Simulation summary

Within r2SCAN+U, LiTiVO$_{4}$ [C2/m, #12] is found to have a largest local moment of 1.46 μB, a magnetisation μ$_{0M}$ of 0.00 T and a min(E$_{non}$-FM) − E$_{FM}$ of -21 meV per magnetic atom.